Simulation summary

| Formula | Space group | Case | Functional | Remark | Result |
|---|---|---|---|---|---|
| ZnInGaO₄ | R3m, No. 160 | boron-on-zinc substitution, modeled as ordered, q = +1 defects at 1E20/cm³, no phonon scattering by electrons or holes | r²SCAN + T-matrix and Boltzmann transport | this method missed its lab check on dopants that give free carriers; the defect's scattering is probably a little low; the real, disordered material conducts heat much less well | mean phonon-defect scattering rate (1 THz) 0.54 ns⁻¹; mean phonon-defect scattering rate (1.5 THz) 4.7 ns⁻¹ |
| 4H-SiC | - | erbium-on-silicon substitution, 4H structure, k site of the Si sublattice, defect charge +1, 2 unpaired spins, 1E20 defects/cm3, scattering by free electrons and holes omitted | r²SCAN + T-matrix and Boltzmann transport | this method missed its lab check on dopants that give free carriers; the defect's scattering is probably a little low; leaves out scattering by the defect's spin or reorientation; rough, as its electronic state depends on the k-points; sensitive to a small gap between the defect's levels | mean phonon-defect scattering rate (2 THz) 13 ns⁻¹; mean phonon-defect scattering rate (3 THz) 850 ns⁻¹; mean phonon-defect scattering rate (4 THz) 82 ns⁻¹; mean phonon-defect scattering rate (6 THz) 54 ns⁻¹; mean phonon-defect scattering rate (8 THz) 92 ns⁻¹; mean phonon-defect scattering rate (12 THz) 130 ns⁻¹ |